{"formula": "Y2TaVO8 (yttrium tantalum vanadium oxide)", "sg": "I-4m2", "xc": "HSE06 hybrid DFT", "remark": "doubtful: it includes the strain energy of another functional's geometry", "energy relative to the composition-weighted average of YVO4 and YTaO4 in their I41/amd forms [meV/atom]": 1.288}